transition-state theory on r2SCAN+rVV10 run on clean Ru(0001), reaction Ru(EtCp)(dmpd) → C14H19Ru* + H* (by C-H scission; Ru(EtCp)(dmpd) = (2,4-dimethylpentadienyl)(ethylcyclopentadienyl)ruthenium) at a full inhibitor layer of acetic acid (bound by AcOH → C2H3O2* + ½ H2; 7.6 per nm²), less one molecule per cell,, 1.57 nm² cell, gas at 10 Pa (remark: not checked against measurements; with estimated vibrations) finished: Arrhenius activation energy at 250 °C, relative to the adsorbed state = 1.44 eV, log10 of the pre-exponential factor for the reaction from the adsorbed state in s⁻¹ at 250 °C = 14.0, log k (base 10, k in s⁻¹) for the surface reaction from the adsorbed state at 250 °C = 0.1, log10 of the fraction of impinging molecules that react at 250 °C = -14.3
DFT (PBEsol) run on hydroxylated α-Al2O3(0001) (15.3 bridging OH/nm²), band of the antisymmetric Si-H stretch of SiH3 bonded to O (2 modes per cell) at the reacting site after the step O-H* + SiH3(NSi2H6) → O-SiH3* + disilazane, 1.4 nm² cell (remark: the product may have lower forms) finished: mean internuclear distance r of the bonds taking part in the stretch = 1.504 Å
r2SCAN-D4/SMD//B3LYP-D4 run on oxidation of the Si-Si bond in the silicon cluster model SiH2(SiH3)-SiH3 by aqueous H2O2/HF, 3 further explicit waters, etchant at 1 mol/L, its parts already together, one-step oxidation (remark: this method missed its lab check; the change with temperature is unreliable) finished: decadic logarithm of the Eyring–Polanyi rate per bond in s⁻¹ at 80 °C with the pre-formed etchant complex at 1 mol dm⁻³ = -0.4
r2SCAN + a Boltzmann-Landauer line model run on a polycrystalline C11b MoSi2 interconnect line with a 1 nm nonconducting liner, trench twice as deep as wide, 295 K, diffuse walls, grains as long as the conductor is wide (remark: not checked against measurements; some of the line model's inputs missed their lab checks; the comparison may favor copper; the grain boundaries' resistance may depend on the cell; the grain boundaries' resistance may not be converged) finished: ratio of its resistance to that of a Cu line with a 2 nm liner at 10 nm trench width = 27.4, ratio of its resistance to that of a Cu line with a 2 nm liner at 20 nm trench width = 32.2, ratio of its resistance to that of a Cu line with a 2 nm liner at 50 nm trench width = 27.6